When the reaction Si-Si + HCl → Si-Cl + H-Si of one molecule with one Si-Si bond in amorphous SiOₓ with x = 1.75 (modelled as Si40O70) (at one 2.38 Å bond picked as typical, with the attacked Si bonded to 3 O and 1 Si, and the leaving Si to 3 O and 1 Si at angles of 107°, 108° and 118° to the bond, with the molecule beside it, before it reacts) is calculated with r2SCAN+rVV10 (remark: the glass is a bond-switching model), the distance from the attacked Si to the leaving Si is 2.40 Å, the distance from the attacked Si to the molecule's Cl is 3.76 Å, the distance from the molecule's Cl to the transferred H is 1.29 Å and the distance from the leaving Si to the transferred H is 5.11 Å.